First-principles data

We ran RPBE on Sn at the Σ11(113)[1-10] STGB in bcc Mo (1.01 solute atoms per nm²) (remark: the same calculation in r2SCAN missed its lab check) and found that its impurity segregation energy at its preferred segregation site, relative to its preferred site in bulk molybdenum (negative if bound) is -1.27 eV.